DFT results

crystal; system; theory; result
the gas-phase protolysis WHCp2Cl + HCl → WCp2Cl2 + H2; -; ωB97X-D3(BJ); "interatomic distance R(W-Cl) of the newly created bond in the first product 2.44 angstrom; MBO(W–Cl) for the new bond in the first product 0.88; Hirshfeld charge of W in the first product 0.34 e; internuclear distance R(H–H) of the bond created in the second product 0.76 angstrom; Mayer bond order of the new H-H bond in the second product 1.00"
gas-phase reaction WClF₅ + HCl → WCl₂F₄ + HF; -; ωB97X-D3(BJ); "interatomic distance R(W-Cl) of the newly created bond in the first product 2.27 angstrom; MBO(W–Cl) for the new bond in the first product 1.14; Hirshfeld charge of W in the first product 0.84 e; length of the new hydrogen–fluorine bond in the second reaction product 0.93 angstrom; H–F Mayer bond order in the second product (new bond) 0.97"
transition state for the gas-phase protolysis reaction WOCl₄ + CH₃SH → WO(CH₃S)Cl₃ + HCl; on the singlet potential energy surface; ωB97X-D3(BJ); "r(W–Cl) for the bond being broken 2.76 angstrom; Mayer bond order (MBO) of the W–Cl bond being broken 0.44; r(H–S) for the bond being broken 1.65 angstrom; Mayer bond order (MBO) of the H–S bond being broken 0.43; bond-forming W···S distance 2.50 angstrom; W–S Mayer bond order (forming bond) 0.76"
exchange reaction WOF₄(g) + TiCl₄(g) → WOClF₃(g) + TiCl₃F(g); -; ωB97X-D3(BJ); "interatomic distance R(W-Cl) of the newly created bond in the first product 2.27 angstrom; MBO(W–Cl) for the new bond in the first product 1.13; Hirshfeld charge of W in the first product 0.92 e; length of the new titanium–fluorine bond in the second reaction product 1.73 angstrom; Ti–F Mayer bond order in the second product (new bond) 1.03; Hirshfeld partial charge q(Ti) in the second product 0.52 e"